compound, case, functional, remark, energy of the transition state with respect to the neutral site plus free NH3 [eV]
oxygen vacancy near the interface of silicon (001) with SiO2, "0.0 Å into the Si from interface 1, total charge 0, reaction: Si-Si + NH3 → Si-NH2 + H-Si", r²SCAN+rVV10, "one path at one site in one model; the bonds that change differ from those named; may include a change elsewhere in the stack; more than one step, with one saddle converged; not checked against measurements", 1.44